DFT results

* a-SiO2 (4.1 OH/nm²), reaction O-H* + Ru(EtCp)2 → O-Ru(EtCp)* + EtCpH (Ru(EtCp)2 = bis(ethylcyclopentadienyl)ruthenium) at a full inhibitor layer of (dimethylamino)dimethyl(3,3,3-trifluoropropyl)silane (bound by SiMe2(C2H4CF3)(NMe2) + H* → SiC5H10F3* + C2H7N; 2.1 per nm²), less one molecule per cell,, 1.45 nm² surface unit cell: HSE06-D3(BJ)//r²SCAN+rVV10 (remark: not checked against measurements; one patch of a glass that a learned potential made; the slab has a lower form) reaction energy (from the separated reactants to the adsorbed products) 0.54 eV, reaction energy (from the separated reactants to the separated products) 1.79 eV
* bare Cu(100) surface, reaction Ru(tmm)(CO)3 → Ru(tmm)(CO)2* + CO* (Ru(tmm)(CO)3 = tricarbonyl(trimethylenemethane)ruthenium), 1.01 nm² surface unit cell: optB88-vdW//r²SCAN+rVV10 (remark: r2SCAN+rVV10 missed its lab check on barriers; a higher saddle may lie on the way; the adsorbed molecule has a nearly broken bond) activation barrier (from the adsorbed state) 0.89 eV
* a-HfO2 (6.7 OH/nm²), reaction [C6H6N]* + Hf(OiPr)4 → OiPr* + [C6H6N]Hf(OiPr)3 (Hf(OiPr)4 = tetraisopropoxohafnium) at a full inhibitor layer of aniline (bound by aniline + OH* → C6H6N* + H2O; 4.2 per nm²), less one molecule per cell,, 1.19 nm² surface unit cell: r²SCAN+rVV10 (remark: not checked against measurements; one patch of a glass that a learned potential made; the separated products may be too high) reaction energy (from the separated reactants to the separated products) 0.22 eV
* bare W(110) surface, reaction MoF6 → MoF5* + F* at a full inhibitor layer of butanethiol (bound by BuSH → C4H9S* + ½ H2; 6.1 per nm²), less one molecule per cell,, 1.48 nm² surface unit cell: optB88-vdW//r²SCAN+rVV10 (remark: not checked against measurements; the inhibitors move aside, over an unknown barrier; the reference layer relaxed to a lower form) reaction energy (from the separated reactants to the adsorbed products) -3.45 eV
* clean TiN (100) facet, reaction Ru(EtCp)2 → C14H17Ru* + H* (by C-H scission, on the surface's metal atoms; Ru(EtCp)2 = bis(ethylcyclopentadienyl)ruthenium) at a full inhibitor layer of octylphosphonic acid (bound by OctPO3H2 → PC8H18O3* + ½ H2; 5.0 per nm²), supercell area 1.78 nm², p_gas = 10 Pa: transition-state theory on r²SCAN+rVV10 (remark: not checked against measurements; from a constrained structure, not a true saddle; with estimated vibrations) log10 of the reaction probability per collision (250 °C) -30.6
* bare Ru(0001) surface, reaction C4H7O2* + H2O → nPrCOOH + OH* at a full inhibitor layer of butanoic acid (bound by nPrCOOH → C4H7O2* + ½ H2; 6.3 per nm²), 1.57 nm² surface unit cell: r²SCAN+rVV10 (remark: this method missed its lab check on layers' densities and losses; includes a rearrangement of the surface; the saddle may be that of another motion) activation barrier (from the adsorbed state) 1.12 eV